Compound, System, Method, Remark, Interlayer spacing between cation layers 1 and 2 (numbered from the positively polarized surface) [Å], Interlayer spacing between cation layers 3 and 4 (numbered from the positively polarized surface) [Å]
"substrate-free HfO₂ film with a thickness of 12 cation layers, cut parallel to the (011) plane of the polar Pca21 crystal", "polar axis c, bare", r²SCAN+rVV10, not checked against measurements; it may have no barrier to the lower form; only metastable, 1.332, 1.686